Computed values

DFT (PBEsol) predicts that In2Al2AsBi3 (P3m1) has an E_f of 0.0 eV per atom.
MS-PBEl gives CdPtSn (No. 216) an E_f of -0.4 eV per atom.
DFT (PBEsol) predicts that CaCu₂Zn₂ (No. 139) has an E_f of -0.1 eV per atom.
DFT (PBEsol) gives TiTaC (I41md) an E_f of -0.6 eV per atom.
r2SCAN meta-GGA predicts that Ti6ZrMoC4 (R3m) has an E_f of -0.7 eV per atom.
rSCAN predicts that Cd₃ClI₂Sb (No. 6) (remark: doubtful: it includes the strain energy of another functional's geometry) has an E_f of -0.7 eV per atom.
DFT (PBEsol) predicts that Mg₆S₃Se₂Te (No. 1) has an E_f of -1.2 eV per atom.
DFT-LDA gives C₂Co₄Ru₂ScZr (No. 139) (remark: doubtful: it includes the strain energy of another functional's geometry) an E_f of -0.3 eV per atom.
HSE06 hybrid DFT predicts that Cs2MgH4 (I4/mmm) (remark: doubtful: it includes the strain energy of another functional's geometry) has an E_f of -0.3 eV per atom.
DFT (PBEsol) gives SScZr (No. 129) an E_f of -1.3 eV per atom.
DFT (PBEsol) predicts that MoZnInF6 (P312) has an E_f of -2.1 eV per atom.
r2SCAN meta-GGA predicts that S₃Se₄Sn₇ (No. 160) has an E_f of -0.4 eV per atom.
HSE06+D3(BJ) predicts that As₄O₅ (No. 11) has an E_f of -1.0 eV per atom.
HSE06 hybrid DFT predicts that Co₄Fe (No. 166) has an E_f of -0.2 eV per atom.
HSE06 hybrid DFT gives ordered Cs₀.₅Rb₀.₅NaS (No. 99) an E_f of -1.1 eV per atom.
r2SCAN meta-GGA predicts that ordered AlP₀.₄As₀.₄Sb₀.₂ (No. 44) has an E_f of -0.6 eV per atom.